Computed values

When the first intermediate in the aqueous cleavage of the In-O bond of In(OH)2(H2O)-OZn(OH)(H2O)2 (a cluster model of an oxide of In, Ga, Zn or Sn, such as IGZO or ITO) by F⁻ (3 further explicit waters, etchant at 1 mol/L, a path on which the metal first binds the new group; at this point: with the bond whole and a new group other than water on the metal) is calculated with B3LYP-D4/C-PCM, the length of the In–O bond to the leaving group is 2.241 Å, the d(In–F) of the new bond is 2.114 Å and the angle of the new bond relative to the bond to the leaving group is 174 °.
We ran ωB97X-D3(BJ) on the gas-phase conversion of In(CH3O)Cl2 to In(CH3O)2Cl via protonolysis by CH3OH with release of HCl and found that its newly formed In–O bond distance in product 1 is 1.95 Å, its MBO of the newly formed In–O bond in product 1 is 1.00, its q_Hirshfeld(In) in product 1 is 0.78 e, its H-Cl distance (new bond, second product) is 1.28 Å and its BO_Mayer(H–Cl) of the new bond in product 2 is 0.99.
We ran B3LYP-D4/C-PCM on the first intermediate in the aqueous cleavage of the In-O bond of In(OH)2(H2O)-OSi(OH)3 (a cluster model of a silicate of In) by H2O2 (keeping its O-O bond) (3 further explicit waters, etchant at 1 mol/L, a path on which the metal first binds the new group; at this point: with the bond whole and a new group other than water on the metal) and found that its length of the In–O bond to the leaving group is 2.136 Å.